the reaction Ir(cod)* → Ir(cyclo[CH2CH2CHCHCH2CHCHCH])* + H* on Al/Ir-terminated IrAl(110) (cod: 1,5-cyclooctadiene) was studied in r²SCAN+rVV10//rev-vdW-DF2 (remark: this method puts whole depositions too far uphill), where its surface reaction energy ΔE, each adsorbate in its own cell equals 0.05 eV.
the dissociation of adsorbed CHOH into adsorbed CH and OH on the Al-terminated Al₃Ta(110) surface was studied in r²SCAN+rVV10//rev-vdW-DF2 (remark: not checked against measurements), where its surface reaction energy ΔE, each adsorbate in its own cell equals -1.85 eV.
Within RPBE//rev-vdW-DF2, the reaction MoF6* + Si* → MoF5* + SiF* on Mo(110) (remark: this method puts whole depositions too far uphill; an adsorbed state has a lower form, perhaps behind a barrier) is found to have a surface reaction energy ΔE, each adsorbate in its own cell of -2.06 eV.
Within r²SCAN+rVV10, the reaction Si-C + HF → Si-F + H-C of one molecule with one Si-C bond in hydrogenated amorphous silicon carbonitride (SiCN:H) with 39% H (modelled as Si36N22C28H54) (at one 1.91 Å bond picked as typical, with the attacked Si bonded to 1 N and 3 C, and the leaving C to 4 Si at angles of 99°, 102° and 108° to the bond) (remark: this method missed its lab check on reaction energies; the glass is a bond-switching model) is found to have an overall reaction energy from the free gas molecule and guest-free glass to the product (negative if downhill) of -0.57 eV.
Si₃H₈(ads) → SiH₃SiH₂(ads) + SiH₃(ads) on hexagonal MoSi₂(101̄1) (Si termination) was studied in RPBE//rev-vdW-DF2 (remark: not checked against measurements; a bond is so stretched that an adsorbate may be little more than its pieces), where its surface reaction energy ΔE, each adsorbate in its own cell equals -0.76 eV.
Within rev-vdW-DF2, the reaction Ti(CH3CH(CH2)CH3)(CH3)Cl2* → Ti(CH3C(CH2)CH3)(CH3)Cl2* + H* on Al-terminated γ-TiAl(110) (remark: this method puts whole depositions too far uphill) is found to have a surface reaction energy ΔE, each adsorbate in its own cell of 0.14 eV.
C₂H₄* → CH₂CH* + H* on W(110) was studied in rev-vdW-DF2 (remark: not checked against measurements), where its surface reaction energy ΔE, each adsorbate in its own cell equals -0.65 eV.
Within r²SCAN+rVV10, the reaction NH2* → NH* + H* (decomposition of an adsorbed fragment; the group's H moves to a surface Si atom that is two bonds from its site) at two neighbouring atoms of a step's edge (Si-NH2 and bare Si) on 4H-SiC(0001̄) with single-bilayer steps and hydrogen passivation everywhere but the reaction site (2.62 nm² slab cell) (remark: not checked against measurements) is found to have a reaction energy ΔE of 0.94 eV.
The reaction APTES → Si(OEt)2(C3H8N)* + OEt* (APTES = (3-aminopropyl)triethoxysilane) on bare TiN(100) (1.16 nm² cell) was studied in r²SCAN+rVV10 (remark: not checked against measurements; the product is barely a minimum), where its energy of the adsorbed products relative to the separated reactants equals -2.12 eV.
the reaction RuCl₄* + B* → RuCl₃* + BCl* on the Ru(0001) surface was studied in r²SCAN+rVV10//rev-vdW-DF2 (remark: this method puts whole depositions too far uphill), where its surface reaction energy ΔE, each adsorbate in its own cell equals 0.57 eV.
The etch step (*Si)SiF3 + HCl(g) → *SiH + SiClF3(g) (HCl breaking the last Si-Si back bond; once the site has reacted with 2 HF) on Si(111) capped by a monolayer of H, one on each topmost Si (lateral cell area of 1.15 nm²) was studied in ωB97M-V//r²SCAN+rVV10 with a CCSD(T) cluster correction (remark: not checked against measurements; other bonds change too), where its energy of the adsorbed products relative to the separated reactants, before desorption equals -0.66 eV.
Within r²SCAN+rVV10, the reaction [CHO2]* + Mo(CO)6 → [CHO2]Mo(CO)5* + CO at a full inhibitor layer of HCOOH (bound by HCOOH + NH2* → CHO2* + NH3; 4.3 per nm²) on a-Si₃N₄ with 4.3 NH₂/nm² and 4.3 NH/nm² (lateral cell area: 1.16 nm²) (remark: not checked against measurements; its edge-sharing tetrahedra may be unusually reactive; one patch of a glass that a learned potential made; the slab has a lower form) is found to have an energy of the adsorbed products relative to the separated reactants of 0.28 eV.
the dissociation of Al(N(CH₃)₂)3Cl* into Al(N(CH₃)₂)2Cl* and N(CH₃)₂* on Al/Sc-terminated Al₃Sc(111) was studied in r²SCAN+rVV10//rev-vdW-DF2 (remark: this method puts whole depositions too far uphill), where its surface reaction energy ΔE, each adsorbate in its own cell equals -0.05 eV.
The etch step (*O)3ZrF + HF(g) → (*O)2ZrF2···*OH (HF adding across the Zr-O back bond; Zr in place of the reacting Si atom) on α-cristobalite SiO2(101) with 4.9 single silanols per nm² (1.63 nm² cell) was studied in RPBE//r²SCAN+rVV10 (remark: not checked against measurements), where its ΔE (separated reactants → product) equals -0.39 eV and its net energy change from non-interacting reactants to product at the preferred site among those tested equals -0.92 eV.
The reaction O-H* + O-Ti(NMe2)3* → (O)2Ti(NMe2)2* + HNMe2 (later ligand exchange; following O-H* + Ti(NMe2)4 → O-Ti(NMe2)3* + HNMe2; the grafted Ti is bonded to one O of the surface) on hydroxylated anatase TiO2(001), with 4.7 terminal OH per nm² (1.28 nm² cell) was studied in rev-vdW-DF2//r²SCAN+rVV10 (remark: not checked against measurements; may be largely strain), where its E_rxn to fully separated products equals -0.09 eV, its energy change of reaction up to the adsorbed products equals -0.34 eV and its desorption energy of the gas-phase product equals 0.25 eV.
loss of one Cl atom from adsorbed RuCl₂ to the surface, forming RuCl* and Cl*, on Al-terminated RuAl(100) was studied in optB88-vdW//rev-vdW-DF2 (remark: this method puts whole depositions too far uphill), where its surface reaction energy ΔE, each adsorbate in its own cell equals -0.60 eV.
Within RPBE//rev-vdW-DF2, the reaction Ir(acac)(CO)2* → Ir(CO)2* + acac* on Ir(211) (acac: acetylacetonate) (remark: this method puts whole depositions too far uphill) is found to have a surface reaction energy ΔE, each adsorbate in its own cell of -1.01 eV.
the reaction cyclo[CH(SiI)CHCHCHCH]* → (Cp)* + SiI* on Sc/Si-terminated ScSi(010) (axes c < a < b) was studied in optB88-vdW//rev-vdW-DF2 (remark: not checked against measurements; the program warned about an electronic state), where its surface reaction energy ΔE, each adsorbate in its own cell equals -2.11 eV.
the reaction RuCl2(CO)2* → RuCl2(CO)* + CO* on Ru/Si-terminated CsCl-type RuSi(110) was studied in optB88-vdW//rev-vdW-DF2 (remark: this method puts whole depositions too far uphill), where its surface reaction energy ΔE, each adsorbate in its own cell equals 0.02 eV.
Within optB88-vdW//rev-vdW-DF2, the reaction TiBr4* + AlI2* → AlBrI2* + TiBr3* on Al-terminated Al3Ti(110) (remark: this method puts whole depositions too far uphill; the program warned about an electronic state) is found to have a surface reaction energy ΔE, each adsorbate in its own cell of 0.14 eV.
Within RPBE//rev-vdW-DF2, the reaction SiHF2* → SiF2* + H* on Si-terminated NbSi2(10-12) (remark: not checked against measurements) is found to have a surface reaction energy ΔE, each adsorbate in its own cell of -0.24 eV.
Within rev-vdW-DF2//r²SCAN+rVV10, the reaction H* + H* → H2(g) (recombinative desorption) at neighbouring atoms of two dimers in one row (Si-H and Si-H) on H-covered Si(001)-2×1, with one Ga atom in the nearest like top site that isn't bonded to the site (no H on Ga, 2.36 nm² surface cell) (remark: not checked against measurements) is found to have an E_rxn to fully separated products of 2.22 eV, an energy change of reaction up to the adsorbed products of 2.14 eV and a desorption energy of the gas-phase product of 0.08 eV.
The reaction Hf(NMe2)4 → Hf(NMe2)3* + NMe2* (Hf(NMe2)4 = tetrakis(dimethylamido)hafnium) at a full inhibitor layer of (dimethylamino)dimethyl(octyl)silane (bound by SiMe2(nOct)(NMe2) → SiC12H28N* + ½ H2; 1.3 per nm²) on clean (111) surface of copper (lateral cell area: 1.48 nm²) was studied in rev-vdW-DF2//r²SCAN+rVV10 (remark: not checked against measurements; the inhibitors move aside, over an unknown barrier), where its energy of the adsorbed products relative to the separated reactants equals 0.85 eV.
Within rev-vdW-DF2, the reaction CH₂CHCHCH₂* + O* → CH₂CHCCH₂* + OH* on the Rh(211) surface (remark: not checked against measurements) is found to have a surface reaction energy ΔE, each adsorbate in its own cell of 0.36 eV.